Calculated properties

LAK on r2SCAN geometries predicts that F-43m SiGe containing 7.3×10²⁰ cm⁻³ of B_Si defects (3.12% of Si sites) (neutral dopants arranged periodically in an ordered alloy, fixed undoped r2SCAN cell, without spin-orbit interaction) (remark: not checked against measurements) has a rigid-band EV − EF of the undoped host at the same hole density of 0.289 eV and a density of states at EF with the host bands unperturbed and EF shifted to give the same hole concentration of 4.1e+21 per eV per cm³.